Al segregated at the Σ7 (21-30)[0001] symmetric tilt grain boundary in hcp Ru, one solute atom per 0.61 nm² | DFT (PBEsol) (remark: the same calculation in r2SCAN missed its lab check) | segregation energy from a substitutional site in bulk Ru (negative if bound) (most stable site) -0.84 eV